First-principles data

Ge3N4, (0001)-oriented film, ca. 8 Å thick, outermost nitrogen exchanged for phosphorus
functional: HSEsol
theoretical band gap: 2.10 eV

HPN2 (P212121), (100) surface, 7.0 Å film
functional: HSE
theoretical band gap: 3.00 eV